First-principles data

## monoclinic HfO2 [P21/c], C on O's site next to interstitial Cu
HSE06 hybrid DFT results
remark: C_O–Cu_i(+5) may not be converged; a level of C_O–Cu_i may be missing
metastable trap level E_t − E_v (5+/6+): 1.14 eV
metastable trap depth E_c − E_t (5+/6+): 4.55 eV

## monoclinic O2Zr [P21/c, no. 14], vacancy–niobium complex (VZr–NbZr)
HSE06 hybrid DFT results
remark: the host may rearrange around Nb_Zr–v_Zr(0)
metastable trap level E_t − E_v (-/0): 2.14 eV
metastable trap depth E_c − E_t (-/0): 3.06 eV

## monoclinic Ga2O3, sulfur–indium complex (SO–InGa)
HSE06 hybrid DFT results
remark: In_Ga–S_O(+4) may not be converged
metastable trap level E_t − E_v (3+/4+): 1.78 eV
metastable trap depth E_c − E_t (3+/4+): 2.40 eV

## sapphire (Al2O3), vacancy–gallium complex (VO–GaAl)
r2SCAN meta-GGA results
metastable trap level E_t − E_v (+/2+): 2.35 eV
metastable trap level E_t − E_v (0/+): 2.42 eV